{"compound": "tetragonal ordered Cd₀.₅Hg₀.₅Se", "space_group": "P-4m2", "system": "pressurized to 8 GPa", "method": "HSE06", "lattice constant a [Å]": 4.197, "lattice constant c [Å]": 11.78, "density [g/cm³]": 7.538, "mean distance to the nearest neighbour [Å]": 2.561, "mean distance from the Se site to its 4 nearest neighbours [Å]": 2.564}